DFT results

Calculations on Fe2YSi2 (#139) with DFT-r2SCAN yield a magnetization M of 1.00 μB/atom.
With DFT-r2SCAN, we obtain for Sn7Ti3O20(110) surface (#65) a surface energy of 1.27 J m⁻².